| compound | case | method | result |
|---|---|---|---|
| gas-phase oxidative addition Ru(cymene) + CH3OH → RuH(cymene)(CH3O) | cymene: p-cymene | ωB97X-D3(BJ) | d(O–H) of the reacting bond in the second reactant 0.96 angstrom; MBO of the reacting O–H bond in reactant 2 0.98; oxygen partial charge in reactant 2 (Hirshfeld scheme) -0.26 e |
| homogeneous gas reaction Si(OCH3)4 + OH → Si(OCH2)(OCH3)3 + H2O (abstraction route) | - | ωB97X-D3(BJ) | newly formed O–H bond distance in product 2 0.96 angstrom; Mayer bond index for the O-H bond formed in the second product 1.00; Hirshfeld charge on O in the second product -0.33 e |